First-principles data

| crystal | symmetry | case | functional | remark | bulk modulus [GPa] | experiment |
|---|---|---|---|---|---|---|
| AuC4CsN4Rb2 | Cc, no. 9 | - | PBEsol | doubtful: the cell isn't fully relaxed | 15 | - |
| Fe | Fm-3m, no. 225 | at 2.5 GPa | r2SCAN | doubtful | 326 | Fe (bcc, Im-3m) at ambient pressure: bulk modulus 160 GPa |